With r²SCAN+rVV10, we obtain for Te6ICl2 (space group No. 8) a D_calc of 5.29 g/cc and a cohesive energy (E_coh) of 2.36 eV per atom. With r²SCAN+rVV10, we obtain for AgSrLuTe3 (space group No. 63) a D_calc of 6.99 g/cc and a cohesive energy (E_coh) of 4.22 eV per atom. With r2SCAN meta-GGA, we obtain for K4CrAgAs2 (space group No. 44) a D_calc of 3.22 g/cc and a cohesive energy (E_coh) of 2.34 eV per atom. With r²SCAN+U, we obtain for NaFePdF6 (space group R3) a D_calc of 3.94 g/cc and a formation energy ΔE_cp relative to the most competing phases of 75 meV/atom.